{"formula": "SnGeS₂Te₂", "sg": "Pm", "xc": "PBE+D3(BJ)", "E_form [eV per atom]": -0.18}
{"formula": "NiVBiO6", "sg": "Cc", "xc": "r2SCAN+rVV10", "remark": "doubtful: it includes the strain energy of another functional's geometry", "E_form [eV per atom]": -1.48}
{"formula": "Sr₆CN₂Se", "sg": "P4/mmm", "xc": "PET-OMAD-S (machine-learned potential)", "E_form [eV per atom]": -0.42}
{"formula": "silver tantalum niobium oxide Ag₂TaNbO₆", "sg": "R3", "xc": "DFT (r2SCAN)", "remark": "doubtful: it includes the strain energy of another functional's geometry", "E_form [eV per atom]": -2.18}